DFT results

| Crystal | Symmetry | System | Theory | Remark | Result |
|---|---|---|---|---|---|
| Pd1 Sr2 (1 0 1) | Pnma | top layer Sr, then Pd | r2SCAN | - | electron work function 2.51 eV |
| La2 O5 Pd2 | P4<sub>2</sub>/m | C<sub>O</sub> defect, site 8k at 0.2 0.59 0.24 | r2SCAN with HSE06 band edges | - | E<sub>ZPL</sub> (electron capture, initial charge +2) 1.68 eV; d<sub>FC</sub> (electron capture, initial charge state +2) 0.35 eV; mean phonon energy E<sub>ph</sub> for capture of an electron by the +2 charge state 44 meV; lower limit of the Huang-Rhys parameter for electron capture at q = +2 8.0; classical electron capture barrier for charge state +2 1.26 eV; peak emission energy E<sub>em</sub> for electron capture at charge +2 (if radiative) 1.33 eV |
| α-Zr<sub>2</sub>O(PO<sub>4</sub>)<sub>2</sub> (2 0 -1) | - | top layer O, then O and P | r2SCAN | - | theoretical band gap at the surface 4.34 eV |
| La1 Ni1 Sb1 (1 1 1) | F-43m | top layer La, then Ni, from the bulk band edges | r2SCAN | - | CBM depth below vacuum 2.01 eV |
| La3 Pd4 Zn4 (1 0 0) | Immm | top layer La3 Pd4 Zn4, then La3 Pd4 Zn4 | r2SCAN | - | perpendicular relaxation of the outermost palladium atoms away from the slab's central plane -0.11 Å; perpendicular relaxation of the outermost zinc atoms away from the slab's central plane -0.02 Å |
| Ba1 F1 O4 Ru1 (0 0 1) | P-1 | top layer 2 O, then Ru | r2SCAN | - | half the trace of the surface stress tensor (tensile positive) 0.3 N/m |
| Ba2 Mo1 Nd1 O6 (1 -1 1) | P-1 | top layer O, then O and O, from the bulk band edges | r2SCAN+U | 4f levels left out | CBM depth below vacuum 3.09 eV |
| Ca2 Se3 Sr1 | P-3m1 | Pr<sub>Ca</sub> defect, in the growth that favours it most | r2SCAN+rVV10 with HSE06 band edges | - | ΔE<sub>f</sub>(q = +1) with the Fermi energy at the VBM -2.21 eV; ΔE<sub>f</sub>(q = 0) with the Fermi energy at the VBM 0.63 eV |
| 2H-WSe2 | P63/mmc | Nb on W's site | HSE06 | shallow levels aren't counted | energetically favoured charge state throughout the gap -1 e |
| Ca4Al6O13 | I-43m | N on O's site, site 24g at 0.14 0.14 0.41 | r2SCAN with HSE06 band edges | - | zero-phonon line for hole capture in charge state -1 3.43 eV; reorganisation energy λ for hole capture by a centre of charge -1 1.35 eV; average phonon energy for hole capture in charge state -1 64 meV; Huang–Rhys factor S (lower bound, hole capture, q = -1) 21.2; classical barrier height E<sub>b</sub> for nonradiative h⁺ capture at q = -1 0.80 eV; E<sub>em</sub> (radiative h⁺ capture, initial charge -1) 2.08 eV |
| In2 O6 Te1 | P321 | F<sub>O</sub> defect, site 6g at 0.13 0.59 0.27, in the growth that favours it most | r2SCAN with HSE06 band edges | further charges may be stable | formation energy ΔE<sub>f</sub> with the Fermi level at the center of the bandgap -0.54 eV |
| O12 W1 Y6 (11-20) | R-3 | top layer Y, then O, from the bulk band edges | HSE06 | - | CBM depth below vacuum 0.43 eV |